{"formula": "a Ge dangling bond (backed by two Si and one Ge) with N in place of the Ge near the interface of SiO2 on relaxed Si0.5Ge0.5(001)", "case": "0.9 Å into the Si0.5Ge0.5 from interface 1", "xc": "r2SCAN", "remark": "one site in one model; one charge is only metastable; the same calculation in HSE06 missed its lab check", "Et − Ev (0/-1), Si₀.₅Ge₀.₅ [eV]": 0.76, "Et − Ev (0/-2), Si₀.₅Ge₀.₅ [eV]": 0.76, "Et − Ev (-1/-2), Si₀.₅Ge₀.₅ [eV]": 0.75}